At the ωB97X-D3(BJ) level, gaseous Nb(CF3)Cl4 (name: tetrachloro(trifluoromethyl)niobium) shows a Nb-C distance of 2.246 Å, a shortest Nb-Cl distance (center to ligand) of 2.240 Å, a longest Nb-Cl distance (center to ligand) of 2.277 Å, a smallest C-Nb-Cl angle of 81 degrees, a largest C-Nb-Cl angle of 124 degrees and a smallest Cl-Nb-Cl angle of 95 degrees.
According to ωB97X-D3(BJ), the transition state of the gas-phase protolysis NbH3Cp2 + N2H4 → NbH3(NH2NH)Cp + CpH (singlet pathway) has a Nb-C distance (breaking bond) of 2.89 Å, a Nb-C Mayer bond order (breaking bond) of 0.41, a H-N distance (breaking bond) of 1.43 Å, a H-N Mayer bond order (breaking bond) of 0.29, a Nb-N distance (forming bond) of 2.15 Å and a Nb-N Mayer bond order (forming bond) of 1.09.